compound; symmetry; method; remark; formation enthalpy [eV atom⁻¹]
SnAg₂Au₂; No. 15; r2SCAN+SOC; doubtful: it includes the strain energy of another functional's geometry; -0.04
PtZr₂SiGe; No. 87; DFT (PBEsol); -; -1.00
ordered Ga₀.₆₂₅Al₀.₃₇₅Te₀.₁₂₅Se₀.₈₇₅; No. 156; rev-vdW-DF2; -; -0.59
GaNiIrAl; No. 216; DFT (PBEsol); -; -0.57
AuC₆F₅; No. 63; DFT-LDA; -; -0.69
NiMoV₃Ti₃; No. 148; MACE-MPA-0 (machine-learned potential); -; -0.07
BeMg₃N₂O; No. 123; DFT (PBEsol); -; -1.36
Cu₃AgPd₂; No. 123; r2SCAN meta-GGA; -; -0.07
Be8HfTa3; Fmmm; HSE06 hybrid DFT; -; -0.24
FeCoIn; I4mm; DFT-LDA; -; 0.14
Y₆As₅S; No. 12; PET-MAD-S 1.6 (machine-learned potential); -; -1.93
Pt₇Y; No. 225; HSE06 hybrid DFT; doubtful: it includes the strain energy of another functional's geometry; -0.57